Simulation summary

Cs₂Ga₂TeS₃ in P1 was studied in MS2 (remark: doubtful: it includes the strain energy of another functional's geometry), where its CsGaS₂–CsGaTe₂ mixing energy (C2/c endmembers as reference) equals 9.251 meV/atom.